Computed values

According to r2SCAN meta-GGA, a neutral Mo monovacancy (site 1 of 5) in WMo14Al (space group #123) (32-atom host supercell) has an average displacement of first-nearest-neighbor atoms away from the defect site of -0.045 Å and a max. displacement of host atoms of 0.045 Å. According to DFT (PBEsol), neutral As on the Al site (site 4 of 4) in ordered AlP0.125As0.875 (space group #146) (relative to the pure elements, supercell of 64 atoms) has a defect formation energy of 1.46 eV. According to HISS, the (11-20) surface of Mg2Pb2SnS5 (space group R3m) (5.9 Å film) has an E_vac − E_CBM of 3.68 eV. At the r2SCAN+D4 level, BaTlAs (space group P3m1) shows a hole effective mass mh* harmonically averaged over directions of 0.310 mₑ. According to r2SCAN meta-GGA, Cu3Zn (space group #194) has a formation enthalpy of -0.07 eV/atom. Experiment gives Cu3Zn (phase not stated) a formation enthalpy of -30.1 kJ/mol (298 K). According to r2SCAN+D3(BJ), N-site O (site 2 of 2) in Mo4N3 (space group #44) (11.1% O doping) has a D(E) averaged from about 0.4 eV below to about 0.4 eV above EF of 0.406 states/eV per atom. According to HLE17, neutral C in an interstitial position in GdAuCu4 (space group #216) (24-atom host supercell) has a D(E) averaged from about 0.4 eV below to about 0.4 eV above EF of 1.073 states/eV per atom, a DOS spin polarization near EF of -66.61 %, a total spin magnetic moment of the cell of 28.41 μ_B and a maximum site-projected spin moment of 6.591 μ_B. At the r2SCAN meta-GGA level, La4Ir4ZnPd3 (space group P2/m) shows a density of 12.27 g/cm3, a mean distance to the closest neighbouring atom of 2.798 Å, a cell parameter a of 5.337 Å, a unit-cell parameter b of 5.593 Å, a lattice constant c of 7.761 Å and an interaxial angle β in the conventional cell of 93.03 deg. According to r2SCAN meta-GGA, Hf2Ta6Si3Ge (space group #5) has a density of 13.24 g/cm3, a mean distance to the closest neighbouring atom of 2.617 Å, a cell parameter a of 8.915 Å, a unit-cell parameter b of 8.800 Å, a lattice constant c of 5.113 Å and an interaxial angle β in the conventional cell of 90.03 deg. At the DFT (PBEsol) level, CrRh7 (space group #225) shows a D(E) averaged from about 0.4 eV below to about 0.4 eV above EF of 1.147 states/eV per atom, a DOS spin polarization near EF of 15.33 % and a maximum site-projected spin moment of 2.175 μ_B. At the evGW0@r2SCAN level, an atomically thin sheet of MgI2 (space group #156) (4 layers thick) shows a calculated band gap Eg of 5.86 eV. According to HSE06 hybrid DFT, the (100) surface of PbSn2Te3 (space group Immm) (6.7 Å film) (remark: doubtful: it includes the strain energy of another functional's geometry) has a surface energy per unit area of 0.44 J/m2. According to DFT (PBEsol), Ba-site Bi in Ba2NbIrO6 (space group #225) (1 out of 8) (remark: doubtful) has a total spin magnetic moment of the cell of 0.116 μ_B and a maximum site-projected spin moment of 0.033 μ_B. At the HSE06 hybrid DFT level, a (100) slab of YScAg4 (space group #65) (5.1 Å thick layer) shows a calculated band gap Eg of 0.00 eV. At the HSE06 hybrid DFT level, TiNiCuZn (space group F-43m) shows a D(E) averaged from about 0.4 eV below to about 0.4 eV above EF of 0.565 states/eV per atom. At the AM05 level, a neutral O vacancy in Sr5Cu2O8 (space group I4/mmm) (45-atom cell) (remark: doubtful) shows a total spin magnetic moment of the cell of 0.290 μ_B and a maximum site-projected spin moment of 0.347 μ_B.